tetragonal Ir2ZrHfCa (#119) | SevenNet-0 (machine-learned potential) | mixing energy relative to CaHf2Ir2 and CaZr2Ir2 in the I4/mmm structure 1.262 meV per atom